Computed values

* Ge2InSbTe5 [Cm]: PBEsol enthalpy of formation -0.10 eV/atom
* Al4Se3S [P3m1]: r²SCAN+D4 enthalpy of formation -0.87 eV/atom
* Li3CaMnN3 [R-3]: PBEsol (remark: doubtful: it includes the strain energy of another functional's geometry) enthalpy of formation -0.71 eV/atom
* SnCSi14 [P-42m]: PET-OMat-S (machine-learned potential) enthalpy of formation 0.11 eV/atom